HSE06 hybrid DFT gives H in an interstitial position in 4H-SiC (4H polytype, charge 0, spin 1/2, about C3v symmetry, nucleus: C with 4 Si at 1.88 to 1.91 Å and 1 H at 2.09 Å, 2.09 Å from the atom with the most spin, mean of 3 alike) (remark: this charge is never the stable one) an isotropic ¹³C hyperfine coupling a of 21.2 MHz, an axial ¹³C hyperfine coupling b (A∥ = a + 2b) of 4.27 MHz, a net spin on the atom (in its Voronoi cell) of 0.039 electrons, a net s spin on the atom (in its PAW sphere) of 0.004 electrons and a net p spin on the atom (in its PAW sphere) of 0.019 electrons.